DFT results

compound & space group & case & method & remark & result \\
\hline
CrOCl & Pmmn & freestanding sheet, 2-layer-thick film & rev-vdW-DF2 & - & average nearest-neighbor distance ⟨d$_{NN}$⟩ 2.091 Å; thickness between the outermost atoms 12.86 Å; mean interlayer distance 7.773 Å \\
Ga$_2$AlP$_2$As & P3m1 & point defect Si$_{Al}$, 1 out of 4 & r2SCAN & doubtful & ΔE$_{sub}$ 2.01 eV \\